Computed values

According to r2SCAN+rVV10, a substrate-free ZrO₂ film 6 cation layers thick, cut parallel to the (1̄11) plane of the monoclinic P21/c crystal (unpassivated, 44 Å² cell containing 2 La_Zr and 1 oxygen vacancy, dopants in the first cation layer at the surface) (remark: not checked against measurements) has a mean bond-vector displacement upon doping in cation plane 1 from the face nearest the dopants of 0.54 Å, a mean bond-vector displacement upon doping in cation plane 2 from the face nearest the dopants of 0.09 Å, a mean bond-vector displacement upon doping in cation plane 3 from the face nearest the dopants of 0.02 Å, a mean bond-vector displacement upon doping in cation plane 4 from the face nearest the dopants of 0.01 Å, a mean bond-vector displacement upon doping in cation plane 5 from the face nearest the dopants of 0.00 Å and a mean bond-vector displacement upon doping in cation plane 6 from the face nearest the dopants of 0.00 Å. According to r2SCAN+rVV10, a freestanding HfO₂ membrane with (001) faces and 6 cation layers, derived from the polar oIII polymorph (Pca2_1) (polar c axis, 1×2 cell, 2 OH⁻ on the P+ face, 2 H⁺ on the P− face and 1 Si_Hf per 52 Å², Si in the P− surface cation layer) (remark: not checked against measurements; includes a lasting rearrangement of the host) has a mean change on doping in the bond vectors of cation layer 1, counted from the polarization's positive face of 0.00 Å, a mean change on doping in the bond vectors of cation layer 2, counted from the polarization's positive face of 0.01 Å, a mean change on doping in the bond vectors of cation layer 3, counted from the polarization's positive face of 0.02 Å, a mean change on doping in the bond vectors of cation layer 4, counted from the polarization's positive face of 0.06 Å, a mean change on doping in the bond vectors of cation layer 5, counted from the polarization's positive face of 0.31 Å and a mean change on doping in the bond vectors of cation layer 6, counted from the polarization's positive face of 0.66 Å.